compound	symmetry	case	functional	remark	result
TiTe2	P63mc	S substituting for Te (site 1 of 2), 1 in 16	r2SCAN+D3(BJ)-ATM	-	substitution energy -1.10 eV
AuRbS₂(101) surface	P4/mbm, No. 127	film 14.5 angstroms in thickness	rev-vdW-DF2	-	calculated minimum direct band gap 1.182 eV
Al₃GaInSb₅	Cm, No. 8	-	r²SCAN	-	atomic volume 30.5 A^3/atom
NbScB₃(001) surface	Cmcm, No. 63	film 10.9 angstroms in thickness	r2SCAN+D3(BJ)	-	E_vac − EF 3.79 eV
GaPbF₅	C2/c, No. 15	-	r²SCAN	doubtful: it relaxed to a cell whose proportions differ from the given one's by over 8%	formation energy per atom -2.76 eV atom⁻¹
Zn₃Pd₂	R-3m, No. 166	In substitutional on Zn (InZn) (next to 6 Pd and 8 Zn), site fraction 1/21	GGA-PBEsol	-	N(E) within ~0.4 eV of EF 0.228 states/eV per atom
GaAlZr₁₂O₂	R-3, No. 148	-	BEEF-vdW	-	N(E) within ~0.4 eV of EF 0.939 states/eV per atom; formation energy referenced to the R-3 phases of Zr₆AlO and Zr₆GaO 0.133 meV/atom
GaTa₂C MAX phase	P6₃/mmc, No. 194	Ir substitutional on Ta (IrTa), site fraction 1/16	GGA-PBEsol	-	N(E) within ~0.4 eV of EF 0.369 states/eV per atom
BaSr3Zn2	P4mm	Zr substituting for Sr (13-fold site), 1 in 12	r²SCAN	-	a 3.936 angstrom; unit-cell edge length c 14.41 angstrom; mean dopant-site bond length (CN = 13) 3.682 angstrom; change in average atomic volume -4.363 %
ZrTiPd2	P4/mmm	-	r2SCAN+SOC	-	calculated electronic band gap 0.00 eV
SnMo₅	Cmmm, No. 65	-	SCAN	-	N(E) within ~0.4 eV of EF 0.795 states/eV per atom
ordered Zr₀.₇₅Ti₀.₂₅Te₂	-	Cl substitutional on Te (ClTe) (next to 1 Ti and 2 Zr) in a sheet, site fraction 1/24	r²SCAN	doubtful	substitution energy -1.25 eV
Bi₅SbS₄Te₅	Cm, No. 8	nanosheet, 2 ML	HISS+SOC	-	calculated minimum direct band gap 0.583 eV
SnGe3O8	C2	Ga substituting for Ge (site 2 of 2), 1 in 6	HSE	-	calculated widest band gap in the vicinity of the Fermi level 3.667 eV; calculated electronic gap between occupied and empty levels 0.426 eV; total magnetic moment per cell 1 Bohr magnetons; max. atomic spin moment ms 0.268 Bohr magnetons
Ti₆C₂N	P4₂/mnm, No. 136	-	r²SCAN	-	formation energy per atom -1.02 eV atom⁻¹
cadmium diiodide	R-3m, No. 166	nanosheet, layer number N = 1	r2SCAN+D3(BJ)	-	mh* (harmonic average over directions) 0.930 mₑ
CaRbH₂F	P4/mmm, No. 123	Sb substitutional on Ca (SbCa), site fraction 1/6	DFT-LDA	doubtful: it includes the strain energy of another functional's geometry	substitution energy 4.51 eV
BaAuZn2Ge	I4mm	neutral Ba vacancy, 25-atom cell	r²SCAN	-	mean outward displacement of first-shell atoms from the defect site -0.041 angstrom; maximum change in position of a host atom 0.157 angstrom
lanthanum monogermanide	Cmcm, No. 63	-	HSE	doubtful: it includes the strain energy of another functional's geometry	formation energy per atom -0.96 eV atom⁻¹
NbTaZr₂N₄	P3m1, No. 156	-	GGA-PBEsol	-	N(E) within ~0.4 eV of EF 0.307 states/eV per atom
Ru₂Zn₅Ca₃O₁₂	R32, No. 155	-	GGA-PBEsol	-	spin polarization P close to the Fermi level -87.55 %; max. atomic spin moment ms 1.375 Bohr magnetons
NiCsC₂N₂Br	I4/mmm, No. 139	-	GGA-PBEsol	-	formation energy per atom -0.30 eV atom⁻¹
IrSc₆Sb₂	P-62m, No. 189	-	GGA-PBEsol	-	N(E) within ~0.2 eV of EF 1.218 states/eV per atom; Hill shear modulus 39.52 GPa; Hill Young's modulus EH 102.7 GPa; single-crystal elastic constant C11 132.4 GPa; single-crystal elastic constant C12 74.13 GPa; single-crystal elastic constant C13 60.63 GPa
Pt₄W(110) surface	I4/m, No. 87	film 13.2 angstroms in thickness	r²SCAN	-	mean distance to the closest neighbouring atom 2.690 angstrom; slab thickness between the outermost nuclei 12.03 angstrom; shortest interatomic distance 2.647 angstrom